Simulation summary

rev-vdW-DF2 gives the reaction H2* → 2 H* on Si-terminated NiSi2(111) precovered with 13.0 Si per nm² (1.15 nm² cell) (remark: this method missed its lab check on clean surfaces' barriers; the surface itself rearranges; it binds differently on the clean surface) an energy of the transition state less that on the clean surface, both relative to the gas of -0.24 eV. DD-PBE0 on HSE06 geometries predicts that an Al substitutional adjacent to a N substitutional in diamond (C) (charge -1, spin 1/2, about Cs symmetry, nucleus: Al with 1 N at 1.71 Å and 3 C at 1.78 to 1.80 Å, part of the defect, 2.64 Å from the atom with the most spin) has a quadrupole coupling eQVzz/h of ²⁷Al of 8.88 MHz and a net spin on the atom (in its Voronoi cell) of 0.002 electrons.